Simulation summary

compound & symmetry & theory & remark & formation energy per atom [eV atom⁻¹] \\
\hline
Nb2Zr2C3 & R3m & hybrid DFT (HSE06) & doubtful: it includes the strain energy of another functional's geometry & -0.76 \\
Mg4LiAg2 & R-3m & rev-vdW-DF2 & doubtful: it includes the strain energy of another functional's geometry & -0.17 \\
Ir3 Ti5 & P4/mmm & hybrid DFT (HSE06) & - & -0.89 \\
Fe2Zn3 & P-3m1 & hybrid DFT (HSE06) & - & 0.23 \\